originally bare ZrN(100) in which 4.8 N per nm² were replaced by 2 O apiece, 0.84 nm² cell; r2SCAN+rVV10 (remark: a rebuilt layer, which a real surface needn't reach; from a provisional projection); pre-modification mean ICOHP of the back bonds to N that survive, at surface Zr that becomes bonded to 1 added O -3.27 eV; final-state average ICOHP of the unbroken back bonds to N of surface Zr atoms having 1 added O neighbours -3.45 eV